Simulation summary

| Compound | Symmetry | Case | Functional | Remark | Result |
|---|---|---|---|---|---|
| AsGa$_{4}$P$_{2}$Sb | No. 17 | Te$_{\mathrm{As}}$ center, 1 in every 4 substituted | DFT-r2SCAN | doubtful | ΔE$_{sub}$ 1.20 eV |
| Ge$_{3}$SiSr$_{4}$ | No. 25 | Ga$_{\mathrm{Ge}}$ center (site 1 of 3), 1 in every 12 substituted | HSEsol | - | N(E) within ~0.4 eV of E$_{F}$ 0.247 states/eV per atom |
| (11$\bar{2}$0)-oriented AsAuSn surface | No. 156 | slab thickness = 3.9 Å | optB88-vdW | doubtful: it includes the strain energy of another functional's geometry | surface formation energy 0.56 J/m² |
| Ba5Sr2Ca5 | C2/m | Sc substituting for Sr, 1 in 6 | PET-MAD-S 1.6 (machine-learned potential) | - | ΔE$_{sub}$ 1.28 eV |
| CaIrB | C2/m | (110) surface, 10.9 Å film | PET-OMAD-S (machine-learned potential) | - | surface formation energy 1.24 J/m² |
| Sc2InAlN4 | P4/mmm | (110) surface, 11.1 Å film | HSE12 | - | calculated energy gap 1.85 eV |
| Cu$_{6}$PtZn | No. 187 | Cd$_{\mathrm{Cu}}$ center (site 1 of 2), 1 in every 18 substituted | DFT-PBEsol | - | N(E) within ~0.4 eV of E$_{F}$ 0.351 states/eV per atom |
| gurimite (Ba$_{3}$O$_{8}$V$_{2}$) | - | Zr$_{\mathrm{Ba}}$ center (6-fold site), with 8.33% zirconium | DFT-HSE06 | - | net spin magnetisation per cell 2 μ_B |
| YScZn6 | P4/mmm | neutral Y-on-Sc antisite, 32-atom cell | DFT-r2SCAN | - | N(E) within ~0.4 eV of E$_{F}$ 0.275 states/eV per atom |
| KGaSe2 | C2/c | - | r²SCAN+rVV10 | - | formation enthalpy -1.08 eV/atom |
| (11$\bar{2}$0)-oriented Hg$_{2}$Se$_{2}$Te$_{3}$Zn$_{3}$ surface | No. 160 | slab thickness = 6.5 Å | DFT-r2SCAN | - | E$_{vac}$ − E$_{CBM}$ 4.08 eV |
| CHfNbSn | No. 186 | - | DFT-HSE06 | - | calculated energy gap 0.00 eV |
| MgCu4P2 | C2/m | - | PET-OMAD-S (machine-learned potential) | - | average volume per atom 13.4 A^3/atom |
| Fe$_{5}$Ga$_{7}$Sc | No. 44 | neutral Fe$_{\mathrm{Ga}}$ center (next to 5 Fe, 5 Ga and 2 Sc), 26-atom host supercell | DFT-PBEsol | doubtful: it relaxed to a cell whose proportions differ from the given one's by over 8% | N(E) within ~0.4 eV of E$_{F}$ 0.632 states/eV per atom; spin polarization ratio near the Fermi energy -16.22 %; net spin magnetisation per cell 18.82 μ_B; maximum spin magnetic moment on a single atom 2.212 μ_B |
| La$_{4}$Pd$_{4}$SnZn$_{3}$ | No. 6 | - | PET-MAD-S 1.6 (machine-learned potential) | - | average volume per atom 22.3 A^3/atom |
| Ba$_{2}$FeO$_{6}$Ta | No. 225 | Mn$_{\mathrm{Fe}}$ center, 1 in every 4 substituted | DFT-r2SCAN | not the ground state | a-axis length 8.112 Å; mean dopant-site bond length (CN = 6) 2.055 Å; relative variation of the volume per atom -0.161 % |
| Li$_{2}$Na$_{2}$O$_{4}$Ru | No. 12 | - | HISS | not the ground state | calculated widest DOS gap near the Fermi level E$_{F}$ 3.383 eV; calculated occupied-unoccupied gap 3.383 eV; maximum spin magnetic moment on a single atom 1.364 μ_B |
| BFe$_{2}$SiY | No. 107 | neutral v$_{\mathrm{B}}$ center, 25-atom host supercell | r²SCAN+rVV10 | - | N(E) within ~0.4 eV of E$_{F}$ 0.548 states/eV per atom; spin polarization ratio near the Fermi energy -2.21 %; net spin magnetisation per cell 21.84 μ_B; maximum spin magnetic moment on a single atom 2.458 μ_B |
| PSb | No. 2 | neutral P$_{\mathrm{Sb}}$ center, 36-atom host supercell | r²SCAN+D3(BJ) | doubtful: the result may have an error that comes from the set-up or the analysis | mean radial displacement of the defect's first coordination shell (positive outward) -0.188 Å |
| (100)-oriented GeMoSi surface | No. 129 | slab thickness = 3.4 Å | DFT (LDA) | doubtful | workfunction 4.56 eV |
| IrMo$_{4}$NiPt$_{2}$ | No. 38 | - | DFT-PBEsol | - | N(E) within ~0.4 eV of E$_{F}$ 0.893 states/eV per atom |
| Co$_{5}$Cu$_{2}$Ru | No. 187 | Ni$_{\mathrm{Cu}}$ center, with 12.5% nickel | DFT-PBEsol | - | a-axis length 2.507 Å; cell length c 16.32 Å; mean dopant-site bond length (CN = 12) 2.525 Å; relative variation of the volume per atom -0.374 % |
| Au$_{3}$InPd | No. 63 | - | DFT-PBEsol | - | lowest zone-center optical phonon frequency (negative if imaginary) 39.79 cm-1 |
| HfH2Se2 | P-1 | - | vdW-DF-cx | - | calculated widest DOS gap near the Fermi level E$_{F}$ 0.736 eV; calculated occupied-unoccupied gap 0.736 eV |